Simulation summary

| Compound | Space group | System | Theory | Result |
|---|---|---|---|---|
| tetragonal LaCoGa6 | P4/mmm, No. 123 | - | BEEF-vdW | mean atomic volume 18.7 Å³/atom |
| Cd4Se3Te | Cm | +1.2% biaxial strain in the (100) plane | PBEsol | conduction-band effective mass 0.04 mₑ |